Simulation summary

Task: estimate the r2SCAN meta-GGA result for Rb₂SiAs₂ (space group Ibam).
Answer: volume 32 Å³ per atom

Measurements on LiBr (Fm-3m) find a shear modulus of 14.7 GPa (rock salt, 300 K, Hill average of single-crystal elastic constants, ultrasonic pulse) and a Young's modulus of 37.67 GPa (NaCl structure, polycrystal, 298 K, Voigt-Reuss-Hill average of single-crystal constants, from single-crystal elastic constants).
Task: estimate the r2SCAN meta-GGA result for rock-salt LiBr.
Answer: shear modulus 19 GPa and Young's modulus 46 GPa

Task: estimate the r2SCAN meta-GGA result for AlIr2O6 (space group P42/mnm).
Answer: magnetic moment 0.0 μB per atom

Q: What does r2SCAN meta-GGA give for CdAlSbTe (space group Pmm2)?
A: The magnetic moment is 0.0 μB per atom.

Q: What does HSE06 hybrid DFT give for Li₂ZnSnTe₄ (space group I4̄)?
A: The theoretical band gap is 1.8 eV.

Q: What does r2SCAN meta-GGA give for a (116)-oriented surface of ZrNi₂Al₅ (space group I4/mmm) (non-spin-polarized)?
A: The surface energy is 1.8 J/m².

Task: estimate the r2SCAN meta-GGA result for a (311)-oriented surface of spinel ZnGa₂O₄ (space group Fd3̄m) (remark: may be polar).
Answer: surface energy 1.6 J/m²

Measurements on SrTiO3 (Pm-3m) find a formation enthalpy of -1680.7 kJ/mol, or -3.4839 eV/atom (298 K).
Task: estimate the r2SCAN meta-GGA result for cubic SrTiO3 (space group Pm-3m).
Answer: formation energy -3.5 eV per atom

Q: What does r2SCAN meta-GGA give for LaRu2Si (space group Cmcm)?
A: The bulk modulus is 142 GPa.

In the lab, PtSi (Pnma) shows a work function of 4.97 eV.
Task: estimate the r2SCAN meta-GGA result for a (101)-oriented surface of MnP-type PtSi.
Answer: work function 5.0 eV

Q: What does r2SCAN meta-GGA give for Ti₅Mn₄In (space group P4/mmm)?
A: The density is 6.48 g/cm³, the cohesive energy is 4.02 eV/atom and the states at Fermi level is 0.61 per eV per atom.

Task: estimate the r2SCAN meta-GGA result for MnFeIn₂ (space group P4/mmm).
Answer: largest atomic moment 3.79 μB, magnetisation 0.00 T, size of the spin polarisation at Fermi level 0.00 % and lead of parallel spins over the best other order -62 meV per magnetic atom

Task: estimate the r2SCAN meta-GGA result for beta′-Mg₉Si₅.
Answer: bulk modulus 62 GPa

Task: estimate the r2SCAN meta-GGA result for a (001)-oriented surface of Ag₃Sb (space group Pmmn).
Answer: work function 4.5 eV

Task: estimate the diffusion Monte Carlo on cohesion (with LDA's fixed nodes) result for Ba₅B₄TeO₁₄ (space group P4/mnc).
Answer: cohesive energy by diffusion Monte Carlo 5.79 eV per atom

Task: estimate the derived from the RPA on the volume (on PBEsol's orbitals) result for Na₂MgSiO₄ (space group Pc).
Answer: density by the RPA 2.653 g/cm³